{"compound": "RbGaCl3", "space_group": "C2/m, no. 12", "method": "PBEsol", "CBM effective mass [m_0]": 0.91}